Computed values

1. solid Sm(hfac)3(C3H4N2)2 (C3H4N2 has SMILES c1cn[nH]c1), molecular crystal, space group P21/c, 4 formula units per primitive cell: rev-vdW-DF2 mean r(Sm–O) 2.410 Å, mean r(Sm–N) 2.543 Å, smallest intermolecular F–C separation 2.89 Å, smallest intermolecular F–H separation 2.42 Å, smallest intermolecular F–N separation 2.96 Å, smallest intermolecular Sm–F separation 4.07 Å